Simulation summary

DFT-LDA gives trigonal GeSi4Sn (space group P3m1, #156) a density of states N(E) averaged over approximately EF ± 0.4 eV of 0.099 states/eV per atom.

HSE06 hybrid DFT gives trigonal Co2Ga2Sn (space group P-3m1, #164) a density of states N(E) averaged over approximately EF ± 0.4 eV of 0.491 states/eV per atom, a GH of 63.93 GPa, an aggregate Young's modulus Y (VRH) of 167.7 GPa, an elastic constant C11 of 237.0 GPa, an elastic constant C12 of 106.5 GPa and an elastic constant C13 of 88.11 GPa.

HSE06 hybrid DFT gives CoGaSn (space group F-43m) a density of states N(E) averaged over approximately EF ± 0.4 eV of 0.482 states/eV per atom.

AM05+U predicts that Sr3TiAl2O9 (space group P-3m1) has a density of states N(E) averaged over approximately EF ± 0.4 eV of 0.566 states/eV per atom.

DFT (PBEsol) predicts that a bromine substitutional on selenium (BrSe) in tetragonal SeSn (space group I4/mmm, #139) (1-in-18 replacement) has a density of states N(E) averaged over approximately EF ± 0.4 eV of 0.189 states/eV per atom.

optB88-vdW gives an iron substitutional on nickel (FeNi) (8-fold site) in hexagonal Ni5Si3 (space group P63/mcm, #193) (1-in-20 replacement) a density of states N(E) averaged over approximately EF ± 0.4 eV of 0.386 states/eV per atom.

HISS gives a germanium substitutional on tin (GeSn) in cubic Ba4LaO12Sn3 (space group Im-3m, #229) (1-in-6 replacement) a density of states N(E) averaged over approximately EF ± 0.4 eV of 0.460 states/eV per atom.

PBEsol+SOC predicts that a manganese substitutional on magnesium (MnMg) (next to 4 In and 8 Mg) in tetragonal ordered Mg3In0.5Al0.5 (space group P4/mmm, #123) (1-in-24 replacement) has a density of states N(E) averaged over approximately EF ± 0.4 eV of 0.438 states/eV per atom, a highest spin moment of any atom of 3.597 μB and a highest atom-resolved orbital moment mL in absolute value of 0.021 μB.

HSE06 hybrid DFT predicts that a neutral nitrogen interstitial defect (N_{i}) in tetragonal CaGaSc (space group P4/nmm, #129) (24-atom supercell) has a density of states N(E) averaged over approximately EF ± 0.4 eV of 0.536 states/eV per atom.

DFT-LDA gives a neutral Ti-on-Cr antisite in TiTaCr4 (space group F-43m) (24-atom cell) a density of states N(E) averaged over approximately EF ± 0.4 eV of 0.705 states/eV per atom.

r2SCAN meta-GGA gives a neutral zinc antisite on the gallium site (ZnGa) in rhombohedral Ca2Ga2SrZn2 (space group R-3m, #166) (28-atom supercell) a density of states N(E) averaged over approximately EF ± 0.4 eV of 0.424 states/eV per atom.

HSE06 hybrid DFT gives a cobalt substitutional on palladium (CoPd) in cubic AlPd (space group P213, #198) (1-in-16 replacement) a density of states N(E) averaged over approximately EF ± 0.4 eV of 0.278 states/eV per atom.

HSE06 hybrid DFT predicts that a sodium-on-scandium substitution in trigonal discandium carbide (space group P-3m1) (1/18 substitution) has a density of states N(E) averaged over approximately EF ± 0.4 eV of 0.482 states/eV per atom.

DFT-LDA predicts that Cu2Co2Cl6IBr (space group P1) has a density of states N(E) averaged over approximately EF ± 0.4 eV of 0.763 states/eV per atom, a spin polarisation near the Fermi level of -35.54 % and a highest spin moment of any atom of 2.455 μB.

DFT (PBEsol) predicts that a zinc substitutional on aluminum (ZnAl) (14-fold site) in monoclinic Al8Cu4La (space group C2/m, #12) (1-in-16 replacement) has a density of states N(E) averaged over approximately EF ± 0.4 eV of 0.273 states/eV per atom.

HSE06 hybrid DFT gives monoclinic Ir3Si5Y2 (space group C2/c, #15) a density of states N(E) averaged over approximately EF ± 0.4 eV of 0.288 states/eV per atom.

DFT-LDA gives Ca2YAl9 (space group R-3m) (remark: doubtful) a density of states N(E) averaged over approximately EF ± 0.4 eV of 0.406 states/eV per atom.

r2SCAN meta-GGA predicts that a rubidium substitutional on barium (RbBa) in tetragonal BaSe2Te (space group P4mm, #99) (1-in-8 replacement) has a density of states N(E) averaged over approximately EF ± 0.4 eV of 0.253 states/eV per atom.

HSE06+D3(BJ) predicts that trigonal AsPt8S12Se11Zr4 (space group P3m1, #156) has a density of states N(E) averaged over approximately EF ± 0.4 eV of 0.079 states/eV per atom.

r2SCAN meta-GGA gives a selenium substitutional on tellurium (SeTe) in trigonal IrSc6Te2 (space group P31m, #157) (1-in-12 replacement) a density of states N(E) averaged over approximately EF ± 0.4 eV of 0.865 states/eV per atom.

HSE06 hybrid DFT gives Mo substituting for Ti in TiIrRhIn (space group I-4m2) (1 in 8) a density of states N(E) averaged over approximately EF ± 0.4 eV of 0.266 states/eV per atom, a spin polarisation near the Fermi level of 5.20 % and a highest spin moment of any atom of 0.896 μB.

HSE06 hybrid DFT gives a neutral vacancy on the copper sublattice (VCu) (site 1 of 2) in monoclinic Cu6Pd6Y (space group C2/m, #12) (26-atom supercell) a density of states N(E) averaged over approximately EF ± 0.4 eV of 0.225 states/eV per atom.

r2SCAN meta-GGA gives a hafnium substitutional on tantalum (HfTa) in triclinic Mo3TaW5 (space group P-1, #2) (1-in-4 replacement) a density of states N(E) averaged over approximately EF ± 0.4 eV of 0.410 states/eV per atom.

r2SCAN+SOC gives Sn substituting for Ga in Cr6GaGe (space group Pm-3) (1 in 4) a density of states N(E) averaged over approximately EF ± 0.4 eV of 0.710 states/eV per atom.

HSE06 hybrid DFT predicts that a neutral As-on-Se antisite in Y8As4PSe3 (space group R-3m) (32-atom cell) has a density of states N(E) averaged over approximately EF ± 0.4 eV of 0.226 states/eV per atom.

vdW-DF3-opt1 gives a mercury substitutional on aluminum (HgAl) in trigonal Al2BaGe2La (space group P-3m1, #164) (1-in-8 replacement) a density of states N(E) averaged over approximately EF ± 0.4 eV of 0.465 states/eV per atom.

TM predicts that cubic B6Co21Ge2 (space group Fm-3m, #225) has a density of states N(E) averaged over approximately EF ± 0.4 eV of 0.980 states/eV per atom, a spin polarisation near the Fermi level of -41.75 % and a highest spin moment of any atom of 1.775 μB.

DFT-LDA gives MAX-phase InNZr2 a density of states N(E) averaged over approximately EF ± 0.4 eV of 0.404 states/eV per atom.

DFT (PBEsol) predicts that orthorhombic GeNiV (space group Pnma, #62) has a density of states N(E) averaged over approximately EF ± 0.4 eV of 0.890 states/eV per atom.

DFT (PBEsol) gives V substituting for Pt in Pt2B (space group P63/mmc) (1 in 16) (remark: doubtful) a density of states N(E) averaged over approximately EF ± 0.4 eV of 0.547 states/eV per atom, a net spin magnetic moment per cell of 2.245 μB and a highest spin moment of any atom of 1.657 μB.

PBEsol+D3 gives hexagonal ordered CaCuP0.5As0.5 (space group P-6m2, #187) a density of states N(E) averaged over approximately EF ± 0.4 eV of 0.226 states/eV per atom.

r2SCAN+SOC predicts that a neutral La vacancy (next to 4 Ge and 3 In) in La2InGe (space group Amm2) (28-atom cell) has a density of states N(E) averaged over approximately EF ± 0.4 eV of 0.749 states/eV per atom.